Simulation summary

* an O vacancy near the interface of amorphous HfO2 on amorphous In2O3, 0.5 Å into the amorphous In2O3 from interface 2, at a site bonded to 1 Hf + 2 In: TASK (remark: one site in one model; shallow levels aren't counted; a nearby site is lower; a lower state of another sort isn't counted; a lower structure may be missing) most stable charge state over the full EF range of the a-In2O3 bandgap 2 e